DFT results

According to PET-OMAD-S+D3(BJ) (machine-learned potential), neutral V_S (site 3 of 3) in ZrSnS3Se in Cm (36-atom cell, from the pure elements) has an E_f of 1.78 eV.
At the DFT (PBEsol) level, neutral Li_i in Ga2AlB5N8 in Pm (32-atom cell, from the pure elements) shows an E_f of 3.02 eV.